Calculated properties

compound & space group & method & result \\
\hline
CuAgAu2Ga4O8 & C2/m & MACE-MPA-0 (machine-learned potential) & G$_H$ 47.35 GPa; polycrystalline Young's modulus (Hill) 126.1 GPa; highest Γ-point phonon frequency of the simulation cell 577.3 cm-1; enthalpy of mixing ΔH$_{mix}$ from the R-3m end members AgAu$_3$Ga$_4$O$_8$ and Cu$_3$AgGa$_4$O$_8$ 5.334 meV/atom; Poisson's ratio (Voigt–Reuss–Hill average) 0.332; v$_L$ (polycrystal) 4.798 km/s \\
orthorhombic ordered Sc$_4$Se$_{2.5}$S$_{0.5}$ & Immm, No. 71 & MACE-MPA-0 (machine-learned potential) & G$_H$ 35.30 GPa; polycrystalline Young's modulus (Hill) 89.94 GPa; highest Γ-point phonon frequency of the simulation cell 328.0 cm-1; enthalpy of mixing ΔH$_{mix}$ from the Cmmm end members Sc$_4$S$_3$ and Sc$_4$Se$_3$ 11.45 meV/atom; Poisson's ratio (Voigt–Reuss–Hill average) 0.274; v$_L$ (polycrystal) 5.109 km/s \\
orthorhombic silver telluride (Ag$_2$Te$_3$) & Immm, No. 71 & PET-OMAD-S (machine-learned potential) & G$_H$ 10.97 GPa; polycrystalline Young's modulus (Hill) 30.73 GPa; Poisson's ratio (Voigt–Reuss–Hill average) 0.401; v$_L$ (polycrystal) 3.038 km/s; transverse acoustic velocity v$_T$ in polycrystalline form 1.236 km/s; Debye temperature derived from elastic moduli 137.7 K \\
monoclinic ordered Hf$_{0.5}$Ti$_{0.5}$N & C2/m, No. 12 & PET-OMat-S (machine-learned potential) & G$_H$ 145.9 GPa; polycrystalline Young's modulus (Hill) 365.2 GPa; Poisson's ratio (Voigt–Reuss–Hill average) 0.252; v$_L$ (polycrystal) 6.692 km/s; transverse acoustic velocity v$_T$ in polycrystalline form 3.855 km/s; Debye temperature derived from elastic moduli 577.4 K \\
orthorhombic zirconium molybdenum germanide (Zr$_2$MoGe$_6$) & C222, No. 21 & PET-OMAD-S (machine-learned potential) & G$_H$ 88.09 GPa; polycrystalline Young's modulus (Hill) 215.2 GPa; Poisson's ratio (Voigt–Reuss–Hill average) 0.222; v$_L$ (polycrystal) 5.572 km/s; transverse acoustic velocity v$_T$ in polycrystalline form 3.332 km/s; Debye temperature derived from elastic moduli 430.3 K \\
BaRuV2O8 & P-3m1 & MACE-MPA-0 (machine-learned potential) & G$_H$ 23.40 GPa; polycrystalline Young's modulus (Hill) 62.65 GPa; elastic stiffness constant C$_{11}$ 125.2 GPa; elastic stiffness constant C$_{12}$ 72.76 GPa; elastic stiffness constant C$_{13}$ 38.02 GPa; elastic stiffness constant C$_{33}$ 73.17 GPa \\
orthorhombic intermetallic Fe$_6$CrMo$_2$Mn$_3$ & Immm, No. 71 & PET-OMat-S (machine-learned potential) & G$_H$ 74.22 GPa; polycrystalline Young's modulus (Hill) 194.7 GPa; highest Γ-point phonon frequency of the simulation cell 288.4 cm-1; enthalpy of mixing ΔH$_{mix}$ from the Fm-3m end members Fe$_2$CrMn and Fe$_2$MoMn 8.428 meV/atom; Poisson's ratio (Voigt–Reuss–Hill average) 0.311; v$_L$ (polycrystal) 5.631 km/s \\
tetragonal intermetallic MgNbPt$_2$ & P4/mmm, No. 123 & PET-OMat-S (machine-learned potential) & G$_H$ 85.11 GPa; polycrystalline Young's modulus (Hill) 216.4 GPa; elastic stiffness constant C$_{11}$ 290.3 GPa; elastic stiffness constant C$_{12}$ 70.10 GPa; elastic stiffness constant C$_{13}$ 118.7 GPa; elastic stiffness constant C$_{33}$ 226.0 GPa \\